First-principles data

Pd4AlGaS6 (space group P1) by r2SCAN -> spectral reflectance at 589 nm 45.09 %, refractive index n (λ = 589 nm) 2.795, k (589 nm) 2.441, refractive index n (λ = 193 nm) 2.133, k (193 nm) 1.496
Fe2AlCd11 (space group Cm) by r2SCAN -> spectral reflectance at 589 nm 69.10 %, refractive index n (λ = 589 nm) 2.793, k (589 nm) 4.666, refractive index n (λ = 193 nm) 0.356, k (193 nm) 1.691
CaSn2P2 (space group R-3m) by r2SCAN+rVV10 -> spectral reflectance at 589 nm 42.97 %, k (589 nm) 1.456, refractive index n (λ = 193 nm) 0.650, k (193 nm) 2.143
β-Zn2V2O7 (space group C2/m) by PBEsol (remark: doubtful: two programs disagree under PBEsol) -> spectral reflectance at 589 nm 27.82 %, k (193 nm) 1.641